crystal & case & functional & remark & result \\
\hline
Mo thermal ALD on Mo(111) with a MoCp2H2–O$_{2}$–H$_{2}$ pulsing sequence & doses: 10 Pa for 2 s then 100 Pa for 10 s then 100 Pa for 10 s, with 5 s purges & a mean-field microkinetic model on RPBE//rev-vdW-DF2 (worse than guessing on published processes) & this model missed its lab check; the precursor already loosens a ligand as it lands; the model has no sink for the precursor's carbon, so any that stays limits growth; saturation is unsure, as dense layers rebuild the surface; no growth of Mo, with solid Mo4O11 favoured; that may be false, as this functional puts deposition too far uphill & net growth per cycle of molybdenum at a deposition temperature of 100 °C 0.00 atoms/nm²; net growth per cycle of molybdenum at a deposition temperature of 200 °C 0.00 atoms/nm² \\
thermal ALD of MoSi$_{2}$ on Si-terminated hexagonal MoSi$_{2}$(10-11) from MoCl$_{5}$, then SiCl$_{4}$, then H$_{2}$ & doses: 10 Pa for 2 s then 100 Pa for 10 s then 100 Pa for 10 s, with 5 s purges & a mean-field microkinetic model on RPBE//rev-vdW-DF2 (worse than guessing on published processes) & this model missed its lab check; some by-products' volatility is assumed; saturation is unsure, as dense layers rebuild the surface; no growth of MoSi2; that may be false, as this functional puts deposition too far uphill & net growth per cycle of molybdenum at a deposition temperature of 100 °C -0.029 atoms/nm²; net growth per cycle of silicon at a deposition temperature of 100 °C -0.057 atoms/nm²; net growth per cycle of molybdenum at a deposition temperature of 200 °C -0.027 atoms/nm²; net growth per cycle of silicon at a deposition temperature of 200 °C -0.054 atoms/nm² \\